r²SCAN predicts that an Ag dopant on a Ca site in LiCaAlN2 (P21/c, monoclinic) (1 in 8) has a total magnetic moment per cell of 1 Bohr magnetons and a maximum atom-resolved spin moment of 0.210 Bohr magnetons.

HSE06 predicts that RuIrNi2Al4 (R-3m) (remark: doubtful: it includes the strain energy of another functional's geometry) has a formation energy of -0.85 eV per atom.